First-principles data

Formula  Space group  System  Functional  Remark  Result
monoclinic HfO2(-111), starting from the bare surface, with 2 Cl put in place of O at 0.8 per nm²  -  recoil ejection of HfCl from the surface, outward normal recoil on the HfCl moiety as a whole, bridging ligands shared with neighbours included, surface coordination 6 Hf-O/1 Cl-Hf, Hf 2.45 Å down from the highest atom, 1.31 nm² surface cell, 0 K  HSE06 on r2SCAN geometries  not checked against measurements  rigid separation energy of neutral HfCl from the surface (no atoms relaxed) 21.67 eV
free-standing (100) slab of polar orthorhombic (Pca21) Hf0.5Zr0.5O2 with 6 cation layers  -  polar axis c, alternating Hf and Zr cation planes, 1×2 surface supercell, unpassivated, 1 Be_Hf + 1 V_O per 51 Å² cell, dopants in the middle layers  one-shot HSE06 on r2SCAN+rVV10 orbitals and geometries  not checked against measurements; the doped film is only metastable; includes a rearrangement of a face  Be incorporation energy per Be (wurtzite BeO in, monoclinic HfO2 out) 3.119 eV per Be
clean (111) surface of copper  -  band of the rock of CH3 bonded to N (the highest in wavenumber of 3 such; one mode per cell) at the reacting site after the step SiMe3(NMe2) → SiMe3* + NMe2*, cell covering 0.9 square nanometres  PBEsol  not checked against measurements; the product may have lower forms  IR intensity per cell with the field normal to the surface 1.4 km/mol
Al3Sc  Pm-3m  unsupported Ø 2.03 nm nanowire with [110] axial orientation, made, 110 atoms/cell, cell formula Al82Sc28, 300 K, I ∥ wire axis  PBEsol on rescaled r2SCAN geometries  not checked against measurements; a slightly lower magnetic state may exist  ballistic conductance 13.1 G₀; ballistic conductance per unit cross-sectional area 0.314 ×10¹⁵ S/m²; per-area ballistic conductance ratio (G/A)/(G/A)_bulk 0.545; σ/σ_bulk in the constant relaxation time approximation with τ = τ_bulk 0.185
cubic Y2O3  -  Zr-on-Y substitution next to a Hf-on-Y substitution, charge +1, spin 1/2, on the Y site with 6 O at a mean 2.28 Å and the Y site with 6 O at a mean 2.28 Å, about C1 symmetry, nucleus: Zr with 6 O at 2.11 to 2.26 Å, part of the defect and with the most spin  PBEsol on HSE06 geometries  hardly checked against measurements for such a metal; much of the isotropic part may be the PAW potential's error; the isotropic part is numerically unsure by about 3 MHz; the orbital term is left out, and may be large; the isotropic part lacks core polarization  ⁹¹Zr isotropic hyperfine coupling constant -40.1 MHz
half-monolayer (2×1) phase of O in triply coordinated sites on W(110)  -  C atom (in CH3O; bonded to 3 H and O) of the adsorbed product of the step MeOH → OMe* + H* (MeOH dissociates at a bond to H), θ = 0.88 nm⁻²  r2SCAN ΔSCF on r2SCAN+rVV10 geometries  its lab check passed, but had no case like this; the product may have lower forms  C 1s core-level binding energy (CLBE, Fermi-level reference, aligned to one measured peak) 286.11 eV
amorphous form of In2O3  -  In atom (bonded to 5 O; 3.81 Å from the defect) at an O vacancy (charge +2; the missing O was bonded to 4 In; nearest metals In at 2.4 Å, In at 2.4 Å, In at 2.4 Å, In at 2.5 Å and In at 3.1 Å)  r²SCAN  such values missed their lab check, which had only other elements; a learned potential made the glass  nuclear quadrupole interaction constant C_Q(¹¹⁵In) 198 MHz; asymmetry parameter of the nuclear quadrupole interaction 0.28
O-deficient orthorhombic Pca2_1 ZrO2 with uncompensated vacancies on 3.12% of the O sites  -  (001) film, +2% biaxial strain, Zr32O62 supercell, uniform switching with O crossing the cation planes via Pbcm  r²SCAN  not checked against measurements  energy barrier for polarization reversal 127.9 meV per formula unit; ΔE(reversed − initial), same dopant site occupancy 2.0 meV per formula unit; c-axis spontaneous polarization, half the polarization change on switching 69.3 μC/cm2
MgZnO2  Pmc21  interstitial C, an ordered alloy, with the pure elements as reservoirs  rev-vdW-DF2 with HSE06 band edges  a lower state may be missing; not checked against measurements  defect formation energy E^f for a mid-gap Fermi level 3.36 eV; most stable charge state with the Fermi level at midgap 2 e
single Fe adatom at a close-packed step of Au(100)  -  -  transition-state theory on PBEsol with r2SCAN+rVV10's prefactor  the same calculation in r2SCAN+rVV10 missed its lab check on barriers; the prefactor is assumed, and may be tenfold off  Γex per path for step descent at 25 °C 2.8e+07 s⁻¹; Γex per path for step descent at 100 °C 3.2e+08 s⁻¹; Γex per path for step descent at 250 °C 5e+09 s⁻¹; Γex per path for step descent at 400 °C 2.3e+10 s⁻¹
amorphous InGaZnO4  -  O atom (bonded to 2 In and 1 Ga; 3.38 Å from the defect) at an O vacancy with one H 2.2 Å away (charge -1; as H on metal; the missing O was bonded to 1 In, 1 Ga and 1 Zn; the metals nearest to the vacant site are In at 1.6 Å, Ga at 1.7 Å, Zn at 2.5 Å, Zn at 2.7 Å and Ga at 3.7 Å)  r²SCAN  such values missed their lab check; a learned potential made the glass; metals trap two of the electrons, and in HSE06 such forms are almost never as stable as charge +1  ¹⁷O C_Q 5.67 MHz; asymmetry parameter of the nuclear quadrupole interaction 0.65
amorphous Ga-Zn oxide (Ga:Zn = 1:5)  -  O atom (neighbours Ga at 1.88 Å (which has 4 O), Zn at 1.96 Å (4 O), Zn at 2.09 Å (4 O), Zn at 2.18 Å (4 O); 2.66 Å from the defect) at an O vacancy (charge +2; the missing O was bonded to 1 Ga and 2 Zn; nearest metals Zn at 2.3 Å, Zn at 2.6 Å, Zn at 2.7 Å, Zn at 2.7 Å and Ga at 3.1 Å), 1 eV broadening, energy scale calibrated to ZnO's measured peak  LAK with a full core hole on r2SCAN geometries  not checked against measurements; a learned potential made the glass; includes a lasting rearrangement of the glass  peak absorption cross section at the oxygen K edge (1st peak out of 3) 1.00 Mb; σ_peak (O K-edge, 2nd of 3 peaks) 0.86 Mb; O K-edge absorption cross section at the 3rd of 3 peaks 0.56 Mb
wurtzite AlN  P6_3mc  Li-on-Al substitution next to a Ca-on-Al substitution, charge -2, spin 1/2, about Cs symmetry, nucleus: Li with 4 N at 1.98 to 2.07 Å, part of the defect, 2.07 Å from the atom with the most spin  DD-PBE0 on HSE06 geometries  -  ⁷Li isotropic hyperfine coupling constant -3.51 MHz; dipolar HFCC A_dip of ⁷Li (A∥ = A_iso + 2A_dip) 2.60 MHz; quadrupole coupling constant χ(⁷Li) -0.20 MHz; site spin magnetisation (Voronoi-cell integration) 0.003 electrons
clean Si0.25Ge0.75(001)-2×1 slab  -  band of the Si-Si stretch of SiH bonded to two Cl and Si (mixed with the symmetric Si-Cl stretch of Cl bonded to Si; motion of the slab's own bonds; one mode per cell) at the reacting site after the step SiH2Cl2(g) → SiHCl2* + H* (at the two atoms of one dimer (bare Si and bare Si)), cell covering 2.5 square nanometres  rev-vdW-DF2  the product may have lower forms  average length of the stretching bonds 2.327 Å
gaseous Mo(NtBu)2F2  -  name: bis(tert-butylimido)difluoromolybdenum  G0W0@ωB97X-D3(BJ)//ωB97X-D3(BJ)  not checked against measurements  ionization energy of occupied level 1, counted from the highest, degenerate levels grouped 9.2 eV; ionization energy of occupied level 2, counted from the highest, degenerate levels grouped 9.8 eV; ionization energy of occupied level 3, counted from the highest, degenerate levels grouped 10.5 eV; ionization energy of occupied level 4, counted from the highest, degenerate levels grouped 10.7 eV; ionization energy of occupied level 5, counted from the highest, degenerate levels grouped 12.2 eV; ionization energy of occupied level 6, counted from the highest, degenerate levels grouped 12.6 eV
theta-TaN  P-6m2  diffusion of the Ag(Ta)-V(Ta) complex, path: the lowest for long-range travel within one plane  r²SCAN  not checked against measurements  lowest principal component of the activation elastic dipole tensor, transition state minus the orientation average of the ground state (positive if the crystal expands) -4.3 eV; intermediate principal component of the activation elastic dipole, saddle point minus orientation-averaged ground state (positive if it expands the crystal) -1.2 eV; largest principal value of the saddle-point elastic dipole tensor relative to the orientationally averaged ground-state dipole tensor (positive for lattice expansion) 10.1 eV
hexagonal La2O3  P-3m1  C-on-La substitution, M_tot = 0 μ_B at q = -1, M_tot = 1 μ_B at q = -2, metastable state at q = -1  HISS  it has rearranged away from the named sites; one charge is never the lowest (negative U); the same atoms are lower as another defect; the host also self-traps holes; such values missed their lab check  vertical emission energy for recombination of a valence band hole with the defect in charge state -2 3.49 eV
TiSi2(001) (Strukturbericht C54, clean surface)  -  surface Ti atom (bonded to 8 Si, and to Cl and Mo of the adsorbate; 0.1 Å above the adsorbate-free surface's top heavy atom) beside reacted MoOCl4 (split into Cl2Mo (on Si and Ti), O (on Si and Ti) and 2 × Cl (on Ti)), θ = 0.64 nm⁻²  PBEsol ΔSCF on r2SCAN+rVV10 geometries  its lab check passed, but had no case like this; the thin slab distorts; the surface is metastable, as it has a lower form; other products may be lower  ΔBE(Ti 2p3/2) vs. the substrate peak 0.63 eV
a-In–Ga–Zn–O with cation ratio In:Ga:Zn = 2:3:1  -  O atom (neighbours Ga at 1.85 Å (which has 4 O), Ga at 2.00 Å (5 O), In at 2.10 Å (6 O)), quenched structure 8, no defects, broadening of 1 eV, energy axis shifted so the ZnO peak matches experiment  r2SCAN with a full core hole  not checked against measurements; a learned potential made the glass  peak absorption cross section at the oxygen K edge (1st peak out of 2) 1.13 Mb; σ_peak (O K-edge, 2nd of 2 peaks) 0.64 Mb
AlH(CH3)2* → Al(CH3)2* + H* step on Al-terminated Al3Ti(110) at a N(CH3)2 precoverage of 3.6 nm⁻²  -  1.4 nm² of surface per periodic cell  rev-vdW-DF2  this method missed its lab check on clean surfaces' barriers; the layer rearranges into a higher form than its reference, and a lower one may exist; an adsorbed state may be short-lived; only an estimate, as no saddle converged  reverse activation barrier from the separately adsorbed products 0.13 eV
free-standing (111) slab of polar orthorhombic (Pca21) HfO2 with 6 cation layers  -  P ∥ c, 1 × (OH⁻ at +P, H⁺ at −P), 2 Gd_Hf + 1 V_O per 45 Å² cell, dopants in the −P surface cation layer  r2SCAN+rVV10  not checked against measurements; includes a lasting rearrangement of the host  energy of solution of bixbyite Gd2O3 with formation of monoclinic HfO2 -0.564 eV per Gd
a-In–Ga–Zn–O with cation ratio In:Ga:Zn = 3:2:1  -  O atom (bonded to 2 In and 2 Zn; 3.50 Å from the defect) at an O vacancy (charge +2; the missing O was bonded to 1 In, 1 Ga and 1 Zn; nearest metals Ga at 2.2 Å, In at 2.5 Å, Zn at 2.6 Å, In at 3.1 Å and Ga at 3.5 Å)  r²SCAN  such values missed their lab check; a learned potential made the glass  ¹⁷O C_Q 2.45 MHz; asymmetry parameter of the nuclear quadrupole interaction 0.57
lone S atom on free-standing monolayer h-BN with a hexagonal hole made by removing the six atoms of one ring  -  -  RPBE-D3(0) on r2SCAN+rVV10 geometries  barely checked against measurements  E_ads at the preferred site (vs. isolated atom, > 0 if bound) 5.77 eV; energy of the most stable site referenced to the pristine-sheet adatom -5.05 eV
beta-Ga2O3  C2/m  Fe on Ga's site next to Li on Ga's site, in its lowest form at each charge  DD-r2SCAN  its two charges lie on unlike sites or axes; not checked against measurements  (−1/0) CTL above the VBM 2.10 eV; pressure coefficient of ε(0/-1) − EV 4 meV/GPa; pressure coefficient of the depth of the (0/-1) charge transition level below the conduction band edge 41 meV/GPa